ReRu (P-3m1) by PET-OMat-S (machine-learned potential) → formation energy 0.0 eV/atom
lithium bismuthate (R-3c) by r²SCAN → formation energy -1.3 eV/atom